First-principles data

crystal & symmetry & case & method & remark & isotropic component of the germanium-73 hyperfine tensor [MHz] & ⁷³Ge axial hyperfine parameter b (defined by A∥ = a + 2b) [MHz] \\
\hline
diamond-cubic Ge & Fd-3m & C on Ge's site next to N on Ge's site, at the measured lattice, charge -2, spin 1/2, about C1 symmetry, nucleus: Ge with 4 Ge at 2.46 to 2.52 Å, 5.59 Å from the atom with the most spin & r2SCAN on HSE06 geometries & probably depends on the cell's size; the isotropic part lacks core polarization & -14.6 & -1.59 \\
rutile GeO$_2$ & - & Si$_{\mathrm{Ge}}$-Al$_{\mathrm{Ge}}$, charge 0, spin 1/2, about Cs symmetry, nucleus: Ge with 6 O at 1.83 to 2.02 Å, 2.02 Å from the atom with the most spin & DD-PBE0 on HSE06 geometries & the isotropic part lacks core polarization & 5.89 & 0.27 \\
zinc-blende SiGe & F-43m & Y on Si's site, an ordered alloy, charge 0, spin 1/2, about Cs symmetry, nucleus: Ge with 3 Si at 2.37 to 2.39 Å and 1 Y at 2.82 Å, part of the defect and with the most spin & r2SCAN on HSE06 geometries & sensitive to the k-mesh; rough, as it's sensitive to the k-mesh; the isotropic part lacks core polarization & -98.0 & -17.0 \\